Sn(NMe2)4 adsorbed on hydroxylated monoclinic HfO2(-111), with 2.3 terminal OH, 2.3 bridging OH and 2.3 H2O per nm² (intact molecule, surface coverage 0.76 nm^-2) was studied in RPBE-D3//r²SCAN+rVV10 (remark: not checked against measurements; at best metastable, as a reacted form is lower in r2SCAN+rVV10; a bond of the surface opens), where its binding energy to the surface (negative if bound) equals -1.08 eV.

A Zn atom (bonded to 4 O; 2.27 Å from the defect) at interstitial H (charge -1; as a hydroxyl; nearest metals Zn at 2.3 Å, Ga at 2.3 Å, In at 2.6 Å, In at 2.8 Å and In at 2.8 Å) in amorphous InGaZnO₄ with a low mass density of 4.75 g cm⁻³ was studied in HSE06 on r²SCAN geometries (remark: such values missed their lab check; a learned potential made the glass; it may ionize in a larger cell; metals trap two of the electrons, and in HSE06 such forms are almost never as stable as charge +1; includes a lasting rearrangement of the glass), where its ⁶⁷Zn quadrupole coupling constant (C_Q) equals 20.3 MHz.

Within LAK on r²SCAN geometries, a Zn atom (bonded to 4 O at 1.89 to 2.04 Å) in In-Ga-Zn oxide (amorphous, 1:1:4 metal atomic ratio) (pristine structure from quench run 3) (remark: such values missed their lab check; a learned potential made the glass) is found to have a ⁶⁷Zn quadrupole coupling constant (C_Q) of -25.1 MHz.

Within r²SCAN+rVV10, wurtzite AlN with Sr on 4.17% of the cation sites and Ge on 4.17% of the cation sites (stress-free, one quasi-random Al44Sr2Ge2N48 cell, single domain) (remark: not checked against measurements) is found to have a C11 of 369 GPa, a C12 of 135 GPa, a C13 of 108 GPa, a C33 of 358 GPa and a C44 of 109 GPa.